{"formula": "TaAl6", "case": "film, in (101) orientation,, about 8 Å thick ({771} on the underlying cubic axes)", "xc": "HSEsol", "density of electronic states g(E) within roughly 0.2 eV on either side of the Fermi level [states/eV per atom]": 0.439}
{"formula": "RhPdZnGa(110)", "sg": "F-43m", "case": "12.7 Å film", "xc": "vdW-DF3-opt1", "density of electronic states g(E) within roughly 0.2 eV on either side of the Fermi level [states/eV per atom]": 0.343}
{"formula": "Au4Si", "sg": "C222_1", "xc": "PBEsol", "atomic volume [Å3/atom]": 17.9}
{"formula": "SrSnS2(010)", "sg": "P2_1/m", "case": "4.1 Å film", "xc": "HSE06", "E_vac − E_CBM [eV]": 2.25}
{"formula": "AgCu5(100)", "sg": "Cmmm", "case": "10.9 Å film", "xc": "PBEsol", "density of electronic states g(E) within roughly 0.2 eV on either side of the Fermi level [states/eV per atom]": 0.306}
{"formula": "RhPd2", "sg": "I4/mmm", "case": "Ru substituting for Rh, 1 in 9", "xc": "r²SCAN", "remark": "doubtful", "net μ_spin per cell [Bohr magnetons]": 19.56}
{"formula": "TiPt4S3Se7", "sg": "P3m1", "case": "neutral missing Se atom (site 1 of 7), 45-atom cell", "xc": "rev-vdW-DF2", "remark": "doubtful: the average over energy may be far from the value at the Fermi level itself, and can even change the other way", "density of electronic states g(E) within roughly 0.4 eV on either side of the Fermi level [states/eV per atom]": 0.286}
{"formula": "platinum(II) sulfide (PtS)", "sg": "P4_2/m", "case": "substitutional Cu impurity at the Pt site (site 2 of 3), 1 in 16", "xc": "r²SCAN", "substitution energy E_sub [eV]": 0.74}
{"formula": "Cu3PS2Se2", "sg": "Pmn2_1", "case": "substitutional Sb impurity at the Se site (site 1 of 2), 1 in 8", "xc": "r²SCAN", "substitution energy E_sub [eV]": 1.38}
{"formula": "K2PdNiH6", "sg": "P-3m1", "xc": "PET-OMat-S (machine-learned potential)", "Hill-averaged shear modulus GH [GPa]": 15.12, "VRH-averaged elastic modulus E [GPa]": 38.57, "elastic stiffness constant C11 [GPa]": 39.55, "elastic stiffness constant C12 [GPa]": 14.27, "elastic stiffness constant C13 [GPa]": 4.53, "elastic stiffness constant C33 [GPa]": 171.6}
{"formula": "GdGa2", "sg": "P6/mmm", "case": "(10-11) surface, 10.8 Å film", "xc": "HSEsol", "total magnetic moment per atom [Bohr magnetons per atom]": 2.41}
{"formula": "Zr3Ir2NiZn2Ga", "sg": "Cm", "xc": "vdW-DF3-opt1", "density of electronic states g(E) within roughly 0.4 eV on either side of the Fermi level [states/eV per atom]": 0.645}
{"formula": "FeCo4Pd4Pt", "sg": "Pmm2", "xc": "PET-OMat-S (machine-learned potential)", "formation energy per atom [eV per atom]": 0.00}
{"formula": "AgCu6(110)", "sg": "Immm", "case": "4.2 Å film", "xc": "r²SCAN", "nearest-neighbor distance averaged over all atoms [Å]": 2.492, "film thickness (nucleus to nucleus) [Å]": 2.411, "smallest interatomic separation [Å]": 2.458}
{"formula": "Pd5Au(010)", "sg": "Cmmm", "case": "11.7 Å film", "xc": "HSE06", "work function Φ [eV]": 5.09}
{"formula": "Ca2Pt4AgGa3", "sg": "P-4m2", "case": "neutral missing Ga atom (8-fold site), 30-atom cell, from the pure elements", "xc": "HSE06", "remark": "doubtful: it includes the strain energy of another functional's geometry", "formation energy E_f [eV]": 1.55}